Computed values

Calculations on orthorhombic Bi1 Fe1 Pb1 Se4 (space group Imm2) with r²SCAN linear response, mean field yield a mean-field Néel temperature by linear response of 1063 K.